DFT results

Q: What does SOGGA give for Ge7C (Amm2)?
A: The E_form is 0.3 eV/atom.

Q: What does TPSS give for CaBa3 (P4/mmm) (fixed Ba3Sr cell) (remark: doubtful: the average over energy may be far from the value at the Fermi level itself, and can even change the other way)?
A: The electronic DOS in a window of about ±0.2 eV centered on the Fermi energy is 1.620 states/eV per atom.

Q: What does r2SCAN+rVV10 give for Sn3CdO4 (Amm2)?
A: The average volume per atom is 17 Å3/atom.

Task: estimate the MACE-MPA-0+D3(BJ) (machine-learned potential) result for HfBr4 (P2/c).
Answer: highest Γ-point phonon frequency of the simulation cell 252.4 cm^-1

Q: What does DFT-PBEsol give for BaGe3Si (I4mm)?
A: The average volume per atom is 23 Å3/atom.

Task: estimate the DFT-PBEsol result for Lu4Pd3PtP4 (Fmm2).
Answer: E_form -1.2 eV/atom

Task: estimate the r2SCAN+D3(BJ)-ATM result for MgZnO2 (Pmmn).
Answer: static dielectric constant 15

Q: What does DFT-r2SCAN give for GaAl2MoSc2 (C2/m)?
A: The average volume per atom is 18 Å3/atom.